Simulation summary

Crystal, Symmetry, System, Theory, Result
Pb4GeSeTe4, R3m, "(11-20) surface, 8.8 Å film", MS2, calculated energy gap 0.82 eV
ScCu3In2O6, "C2/m, monoclinic", -, PBE+U, electron band mass 0.56 m₀
SnGeO4, "Pmn21, orthorhombic", "(100) surface plane, 6.2 Å thick layer", PBEsol+D3(BJ), calculated lowest direct band-gap energy E_dir 1.109 eV
CdSnTe3, "R3m, rhombohedral", "(11-20) surface plane, 8.7 Å thick layer", PBE, ionization potential (IP) 4.79 eV